Calculated properties

Compound & Case & Method & Remark & Result \\
\hline
t-Hf₀.₅Zr₀.₅O₂ (100) slab in vacuum (P42/nmc, 10 cation layers) & clean slab, Hf and Zr on alternating planes, indexed to a 3.6 × 3.6 × 5.2 Å bulk cell & r2SCAN+rVV10 & the same calculation in HSE06 missed its lab check; it may have no barrier to the lower form; only metastable; the k-mesh can miss a band edge & IE from the bulk valence band edge (two-face mean) 7.10 eV \\
t-HfO₂ (101) slab in vacuum (P42/nmc, 5 cation layers) & indices w.r.t. 3.6×3.6×5.2 Å cell, O swapped for 2 F on both sides, 2× per side per 45 Å² & one-shot HSE06 on r2SCAN+rVV10 orbitals and geometries & not checked against measurements; it may have no barrier to the lower form; only metastable; the k-mesh can miss a band edge & mean ionization potential (IP) of the top and bottom surfaces 9.98 eV; average electron affinity (EA) of the top and bottom surfaces 3.37 eV; computed energy band gap (counting any surface states) 6.61 eV \\
unsupported (001) slab of rutile TiO₂ (space group P42/mnm) containing 10 cation layers & (2×2) cell, 4 HCl(ads)/84 Å² on each side & one-shot HSE06 on r2SCAN+rVV10 orbitals and geometries & this method missed its lab check; sensitive to the arrangement of H; the k-mesh can miss a band edge & IE from the bulk valence band edge (two-face mean) 8.69 eV \\
t-ZrO₂ (110) slab in vacuum (P42/nmc, 6 cation layers) & indexing cell: 3.6 × 3.6 × 5.2 Å, surface substitution: 3 O by 2 N, substitutions per face: 1 per 26 Å² cell & r2SCAN+rVV10 & the same calculation in HSE06 missed its lab check; it may have no barrier to the lower form; only metastable; the k-mesh can miss a band edge & ionisation energy from the bulk band edge (face with the higher vacuum level) 8.28 eV; ionisation energy from the bulk band edge (face with the lower vacuum level) 6.56 eV \\
substrate-free film of 8 cation layers cut parallel to (101̄0) from a wurtzite-type AlN crystal (P63mc) & pristine surface & r2SCAN+rVV10 & not checked against measurements; the k-mesh can miss a band edge & mean ionization potential (IP) of the top and bottom surfaces 5.84 eV; average electron affinity (EA) of the top and bottom surfaces 2.62 eV; computed energy band gap (counting any surface states) 3.23 eV \\
a free-standing (001) film of 9 cation layers cut from rutile (P42/mnm) GeO2 & bare & r2SCAN+rVV10 & not checked against measurements; the k-mesh can miss a band edge & mean ionization potential (IP) of the top and bottom surfaces 7.20 eV; average electron affinity (EA) of the top and bottom surfaces 5.84 eV; computed energy band gap (counting any surface states) 1.36 eV \\
a free-standing (001) film of 6 cation layers cut from β (C2/m) Ga2O3 & indexed on a 12.2 × 3.0 × 5.8 Å cell, 2×1 cell, with 5 H2O taken up on each face per 37 Å² cell & r2SCAN+rVV10 & not checked against measurements; some molecules are loosely bound and turn easily; sensitive to the arrangement of H; the k-mesh can miss a band edge & mean ionization potential (IP) of the top and bottom surfaces 8.21 eV; average electron affinity (EA) of the top and bottom surfaces 5.00 eV; computed energy band gap (counting any surface states) 3.21 eV \\
unsupported 6-cation-layer (001) slab cleaved from ferroelectric o-HfO₂ (Pca21) & polar c axis, 1×2 cell, 2 OH⁻ on the P+ face and 2 H⁺ on the P− face, 1 Ba_Hf + 1 V_O per 52 Å² cell, Ba in the outermost cation layer of the P− face & r2SCAN+rVV10 & not checked against measurements; sensitive to the arrangement of H; the k-mesh can miss a band edge & ionization energy I at the face with positive polarization charge 6.84 eV; ionization potential (IP) of the negative polar face 6.34 eV; electron affinity E_vac − EC on the side with positive bound polarization charge 2.42 eV; Eea (negatively polarised face) 1.91 eV; computed energy band gap (counting any surface states) 4.43 eV \\
a free-standing (11-20) film of 5 cation layers cut from wurtzite (P63mc) GaN & bare & r2SCAN+rVV10 & the same calculation in HSE06 missed its lab check; the k-mesh can miss a band edge & IE from the bulk valence band edge (two-face mean) 6.20 eV \\
unsupported 6-cation-layer (001) slab cleaved from ferroelectric o-HfO₂ (Pca21) & polar axis c, 1×2 cell, with 2 × (OH⁻ added on the positive face and H⁺ added on the negative face), doped with 1 La for Hf and 1 F for O per 52 Å² cell, dopants in the outermost cation layer at the polarization's negative face & one-shot HSE06 on r2SCAN+rVV10 orbitals and geometries & not checked against measurements; sensitive to the arrangement of H; the k-mesh can miss a band edge & ionization energy I at the face with positive polarization charge 7.65 eV; ionization potential (IP) of the negative polar face 6.34 eV; electron affinity E_vac − EC on the side with positive bound polarization charge 2.30 eV; Eea (negatively polarised face) 0.99 eV; computed energy band gap (counting any surface states) 5.35 eV \\
a free-standing (10-10) film of 6 cation layers cut from wurtzite (P63mc) ZnO & 2×1 cell, with 2 HF taken up on each face per 34 Å² cell & one-shot HSE06 on r2SCAN+rVV10 orbitals and geometries & not checked against measurements; sensitive to the arrangement of H; the k-mesh can miss a band edge & mean ionization potential (IP) of the top and bottom surfaces 9.21 eV; average electron affinity (EA) of the top and bottom surfaces 6.28 eV; computed energy band gap (counting any surface states) 2.93 eV \\
free-standing α-Al₂O₃ in the corundum structure (R3̄c, (011̄2) slab, thickness = 8 cation layers) & 3 adsorbed H₂O per face per 24 Å² surface unit cell, indices based on a 4.8 × 4.8 × 13.0 Å unit cell & one-shot HSE06 on r2SCAN+rVV10 orbitals and geometries & not checked against measurements; some molecules are loosely bound and turn easily; sensitive to the arrangement of H; the k-mesh can miss a band edge & mean ionization potential (IP) of the top and bottom surfaces 6.93 eV; average electron affinity (EA) of the top and bottom surfaces 0.82 eV; computed energy band gap (counting any surface states) 6.11 eV \\